Na$_{4}$Ag$_{2}$Co$_{3}$O$_{6}$ in C2/c, monoclinic by PBE+U → highest spin moment of any atom 2.630 μB